r2SCAN meta-GGA gives NaZn6Mo16TcO56 (space group P1) a calculated energy band gap of 1.51 eV.